Simulation summary

At the HSE06 level, the C–C complex (CSi–CSi) in beta-Si3N4 in P63/m (charge +1, spin 1/2, about Cs symmetry, nucleus: N with 1 C at 1.53 Å and 2 Si at 1.76 to 1.77 Å, 2.41 Å from the atom with the most spin, mean of 2 alike) shows a principal ¹⁴N hyperfine value (smallest in size) of 8.05 MHz, a principal ¹⁴N hyperfine value (middle in size) of 8.20 MHz, a principal ¹⁴N hyperfine value (largest in size) of 14.9 MHz and a core-polarization part of the isotropic ¹⁴N hyperfine coupling of -1.81 MHz. According to HSE06, As on Ga's site in wurtzite GaN in P63mc (charge +1, spin 1/2, about C3v symmetry, nucleus: N with 1 As at 1.91 Å and 3 Ga at 1.99 to 2.01 Å, 3.36 Å from the atom with the most spin, mean of 3 alike) (remark: this charge is never the stable one) has a principal ¹⁴N hyperfine value (smallest in size) of 42.5 MHz, a principal ¹⁴N hyperfine value (middle in size) of 42.5 MHz, a principal ¹⁴N hyperfine value (largest in size) of 58.7 MHz and a core-polarization part of the isotropic ¹⁴N hyperfine coupling of -4.49 MHz.